DFT results

Rb₂KP in Cmcm, orthorhombic was studied in DFT-PBEsol (remark: doubtful: the gap is so narrow that the bands may be crossed or inverted), where its calculated band gap equals 0.1 eV. A (110)-oriented surface of ZrMoO₄ in I4₁/amd, tetragonal (5.3 Å slab) was studied in hybrid DFT (HSE06), where its calculated band gap equals 2.4 eV.